Calculations on LaCd$_{3}$ [#225] with r²SCAN yield a ρ$_{ph}$(300 K) along the best-conducting direction (r2SCAN) of 20.87 uOhm cm, a ρ$_{max}$/ρ$_{min}$ over crystal directions in r2SCAN of 1, a phonon-limited resistivity at 77 K from the Ziman formula (r2SCAN) of 4.67 uOhm cm, a r2SCAN phonon-limited TCR at room temperature of 0.34 % per K, a Drude relaxation time at room temperature of 9.1 fs and a r2SCAN plasma frequency of 5.08 eV. Calculations on Ti$_{4}$RhPd [#65] with r²SCAN yield a ρ$_{ph}$(300 K) along the best-conducting direction (r2SCAN) of 16.68 uOhm cm, a ρ$_{max}$/ρ$_{min}$ over crystal directions in r2SCAN of 1.56, a phonon-limited resistivity at 77 K from the Ziman formula (r2SCAN) of 2.86 uOhm cm, a r2SCAN phonon-limited TCR at room temperature of 0.37 % per K, a r2SCAN Drude scattering time τ at room temperature of 15.1 fs and a r2SCAN plasma frequency of 4.01 eV. With r²SCAN, we obtain for V$_{3}$BN [#63] a ρ$_{ph}$(300 K) along the best-conducting direction (r2SCAN) of 21.23 uOhm cm, a ρ$_{max}$/ρ$_{min}$ over crystal directions in r2SCAN of 2.03, a phonon contribution to the electrical resistivity at 77 K (Ziman formula) of 1.75 uOhm cm, a r2SCAN phonon-limited TCR at room temperature of 0.454 % per K, a r2SCAN Drude scattering time τ at room temperature of 11.9 fs and a r2SCAN plasma frequency of 3.64 eV. Calculations on LiMgAg$_{2}$ [#225] with r²SCAN yield a ρ$_{ph}$(300 K) along the best-conducting direction (r2SCAN) of 6.00 uOhm cm, a ρ$_{max}$/ρ$_{min}$ over crystal directions in r2SCAN of 1, a phonon contribution to the electrical resistivity at 77 K (Ziman formula) of 1.17 uOhm cm, a r2SCAN phonon-limited TCR at room temperature of 0.357 % per K, a r2SCAN Drude scattering time τ at room temperature of 11.9 fs and a r2SCAN plasma frequency of 8.30 eV.